full-Heusler Fe₂NbAl, conduction electrons | HSE06 with spin–orbit coupling | Seebeck coefficient S at T = 600 K and doping concentration 1e+18 cm⁻³: -498 uV/K | Seebeck coefficient S at T = 600 K and doping concentration 1e+19 cm⁻³: -303 uV/K | Seebeck coefficient S at T = 600 K and doping concentration 1e+20 cm⁻³: -131 uV/K | Seebeck coefficient S at T = 600 K and doping concentration 1e+21 cm⁻³: -42 uV/K
GdYV2O8 (space group I-4m2) | r²SCAN with spin–orbit coupling | magnetocrystalline anisotropy constant: 0.093 MJ/m³ | MAE: 0.094 meV per magnetic atom
Ba₆IrO₂ (barium iridium oxide) (space group C2/m, #12) | r²SCAN+rVV10 | Ba 5d PDOS at EF (states/eV/Ba atom): 0.46 | Ir 5d PDOS at EF (states/eV/Ir atom): 0.079 | O 2p PDOS at EF (states/eV/O atom): 0.034
AcCrOsO₆ (actinium chromium osmium oxide) (space group P312, #149), osmium-189 Mössbauer spectra | DFT (r2SCAN) | electric quadrupole interaction parameter eQV_zz for osmium: -11.38 mm/s | Vzz(Os): -16.0 ×10²¹ V/m² | EFG asymmetry parameter η at the Os site: 0.28
LiInMo₃O₈ (lithium indium molybdenum oxide) (space group P3m1, #156), Re(Mo) | r²SCAN with HSE06 band edges (remark: further charges may be stable) | donor level (1+/0) above Ev: 1.60 eV | donor level (1+/0) below Ec: 1.08 eV
K₂IrF₆ (potassium iridium fluoride) (space group P3̄m1, #164) | DFT (r2SCAN) | Ir quadrupolar coupling constant CQ (absolute value): 867 MHz | highest NQR transition frequency for Ir: 434 MHz
CaLa₂SnO (calcium lanthanum tin oxide) (space group P4/mmm, #123) | r²SCAN+rVV10 (remark: metallic, and in good metals electrons carry most of the heat) | Pugh ratio (K/G): 2.02 | vl: 4.37 km s⁻¹ | S-wave velocity VS: 2.39 km s⁻¹ | mean acoustic wave velocity: 2.66 km s⁻¹ | ΘD: 272 K | minimum lattice thermal conductivity: 0.60 W m⁻¹ K⁻¹
Hg(SeH)Br (space group Cm, #8) | r²SCAN+rVV10 | Vzz(Hg): 54.4 ×10²¹ V/m² | EFG asymmetry parameter η at the Hg site: 0.11 | Hg quadrupolar coupling constant CQ (absolute value): 509 MHz | highest NQR transition frequency for Hg: 255 MHz
HgGe2Br4 (space group Cm) | r²SCAN+rVV10 | Vzz(Hg): -8.73 ×10²¹ V/m² | EFG asymmetry parameter η at the Hg site: 0.80 | Hg quadrupolar coupling constant CQ (absolute value): 81.7 MHz | highest NQR transition frequency for Hg: 45.0 MHz
Mo-Cr-Ni-Ir compound MoCrNiIr (space group Pmmm, #47) | r²SCAN with spin–orbit coupling | orbital moment per Ir atom (M ∥ a): 0.001 μB
F4̄3m InP (110)/C2/m BiSe₂ (100) heterointerface | r²SCAN+rVV10 with HSE06 band edges | valence band offset of the film with respect to the substrate: -0.45 eV | conduction band offset of the film with respect to the substrate: 0.23 eV
La2MnZnC (space group P4/mmm) | r²SCAN with spin–orbit coupling | magnetocrystalline anisotropy constant: 0.011 MJ/m³ | MAE: 0.0079 meV per magnetic atom
V-Mn-In compound V₆MnIn (space group Pm3̄, #200) | DFT (r2SCAN) | Weiss temperature: -413 K
m-HfO₂, Oᵢ-Hᵢ pair | DFT (r2SCAN) | transition level (3+/1+) above Ev: -0.10 eV
CrNiPt2 (space group I4/mmm) | r²SCAN with spin–orbit coupling | magnetocrystalline anisotropy constant: 0.27 MJ/m³ | MAE: 0.046 meV per magnetic atom
KZn2(BO3)Cl2 (space group R32), at 300 K | DFT (r2SCAN) | lattice component of thermal conductivity (κl): 1.5 W m⁻¹ K⁻¹ | lattice thermal conductivity without isotope scattering: 1.5 W m⁻¹ K⁻¹ | κ_lat (grain size 100 nm): 1.3 W m⁻¹ K⁻¹ | thermal diffusivity α (lattice only): 0.95 mm²/s | heat-capacity-weighted anharmonic linewidth (% of frequency): 3.9
Sr₂CoO₂Br₂ (space group I4/mmm, #139) | DFT (r2SCAN) | slowest spin-wave velocity vsw: 0.31 km s⁻¹
Ba4Hf3S10 (space group I4/mmm) | HSE06 with spin–orbit coupling | intrinsic σ/τ along c at 900 K: 6.8e-05 ×10¹⁸ per Ω m s
amorphous Ca0.6Al0.4O1.2 on GaN | DFT (r2SCAN) (remark: a learned potential made the glass) | dielectric layer mass density: 2.851 g cm⁻³ | optical permittivity of the dielectric: 2.908
MoRuRhIr (space group Pmmm), 193Ir Mössbauer spectrum | DFT (r2SCAN) | quadrupolar splitting for Ir: 0.48 mm/s | Vzz(Ir): 3.07 ×10²¹ V/m² | EFG asymmetry parameter η at the Ir site: 0.25
Sr-Au-Ga-Sn compound SrAu₂Ga₂Sn (space group P3̄m1, #164) | DFT (r2SCAN) | Vzz(Au): 15.1 ×10²¹ V/m² | EFG asymmetry parameter η at the Au site: 0.00
K₂EuCuCl₆ (potassium europium copper chloride) (space group P1̄, #2) | r²SCAN+U+rVV10 | first-neighbor distance r(Cu–Cl): 2.37 Å | first-neighbor distance r(Eu–Cl): 2.72 Å | first-neighbor distance r(K–Cl): 3.18 Å
R-Nb₂O₅, F(O), 4i, frac. coords. 0.15 0 0.51, growth conditions minimizing the defect's E_form | r²SCAN with HSE06 band edges (remark: further charges may be stable) | defect formation energy at the valence band maximum (q = +1): -3.17 eV
C₆H₅HgN₅S₂ (space group C2/c, #15) | r²SCAN+rVV10 | Vzz(Hg): -35.2 ×10²¹ V/m² | EFG asymmetry parameter η at the Hg site: 0.81 | Hg quadrupolar coupling constant CQ (absolute value): 329 MHz | highest NQR transition frequency for Hg: 181 MHz